We ran LDA on Sn3SiC2 [P3m1] and found that its computed bandgap energy is 0.0 eV.